Compound & Case & Functional & Remark & Result \\
\hline
dissociation of adsorbed SiCl$_2$ into adsorbed SiCl and Cl on Si-precovered Ru(0001) (15.7 Si atoms per nm²) & 1.02 nm² cell & RPBE//rev-vdW-DF2 & not checked against measurements; the layer is metastable & reaction energy for separately adsorbed reactants and products -0.10 eV \\
reaction Mo(PhEt)* → Mo* + PhEt* on Mo(110) & PhEt: ethylbenzene & RPBE//rev-vdW-DF2 & this method puts whole depositions too far uphill & reaction energy for separately adsorbed reactants and products -0.11 eV \\
reaction Al(N(CH3)2)Cl2* → Al(N(CH3)2)Cl* + Cl* on Al-terminated θ-CuAl2(001) & - & r2SCAN+rVV10//rev-vdW-DF2 & this method puts whole depositions too far uphill & reaction energy for separately adsorbed reactants and products 0.15 eV \\
surface reaction between Al(CH$_3$)$_3$Cl* and WCl$_4$* giving Al(CH$_3$)$_2$Cl* and W(CH$_3$)Cl$_4$* on tungsten (110) & - & RPBE//rev-vdW-DF2 & this method puts whole depositions too far uphill; a bond is so stretched that an adsorbate may be little more than its pieces & reaction energy for separately adsorbed reactants and products 0.04 eV \\
the reaction Al(CH3)2BrCl* → Al(CH3)2Cl* + Br* on Al/Sc-terminated Al3Sc(111) & - & RPBE//rev-vdW-DF2 & this method puts whole depositions too far uphill & reaction energy for separately adsorbed reactants and products -0.31 eV \\
OH-terminated amorphous SiO$_2$ (4.1 OH nm⁻²) & reaction [C4H9O3P]H* + Hf(NEtMe)4 → [C4H9O3P]Hf(NEtMe)3* + HNEtMe (Hf(NEtMe)4 = tetrakis(ethylmethylamido)hafnium) at a full inhibitor layer of butylphosphonic acid (bound by BuPO3H2 + OH* → PC4H10O3* + H2O; 3.4 per nm²), 1.45 nm² cell & r2SCAN+rVV10 & not checked against measurements; a chelated product may be lower; one patch of a glass that a learned potential made; the slab has a lower form & energy of the adsorbed products relative to the separated reactants -2.05 eV; reaction energy between isolated reactants and isolated products -1.63 eV \\
reaction of adsorbed MoO$_2$(NH)Cl to form adsorbed MoO$_2$(HCl)N at the molybdenum/nitrogen-terminated (001) face of beta-phase Mo$_2$N & - & optB88-vdW//rev-vdW-DF2 & this method puts whole depositions too far uphill; the program warned about an electronic state & reaction energy for separately adsorbed reactants and products 2.28 eV \\
clean TiSi$_2$(001) with the C54 structure & reaction C3H9Si* + H2O → C3H10OSi + H* at a full inhibitor layer of (dimethylamino)trimethylsilane (bound by SiMe3(NMe2) → SiC3H9* + C2H6N*; 1.3 per nm²), 1.57 nm² cell & rev-vdW-DF2//r2SCAN+rVV10 & r2SCAN+rVV10 missed its lab check on layers' densities and losses; the slab has a lower form & reaction energy between isolated reactants and isolated products -0.33 eV \\